r2SCAN predicts that TiAg2Au in Fmmm (remark: doubtful: the cell and its end members may not have kept one structure) has a TiAu3–TiAg3 mixing energy (I4/mmm endmembers as reference) of -34.38 meV per atom.